DFT results

| Formula | Symmetry | Theory | Result |
|---|---|---|---|
| trigonal Sc2Rh3In intermetallic | P-3m1, #164 | DFT-PBEsol | atomic volume 16.1 Å3/atom |
| Cu3ZnScTe4 | P-43m | r2SCAN+rVV10 | E_form -0.44 eV atom⁻¹ |
| NbOBr3 | P-421m | the Bethe-Salpeter equation (on r2SCAN's bands) | total oscillator strength per unit volume of the lowest-energy bright exciton 0.58 per nm³; ΔE_ST 384.0 meV; oscillator strength of the first bright exciton along its strongest polarization direction 0.9 per nm³; lowest singlet exciton binding energy from the Bethe–Salpeter equation 1.036 eV; energy of the first bright exciton relative to the lowest singlet exciton 289 meV |
| tetragonal Ba4Hf3PoO12 | P4/mbm, #127 | hybrid DFT (HSE06) | atomic volume 15.1 Å3/atom |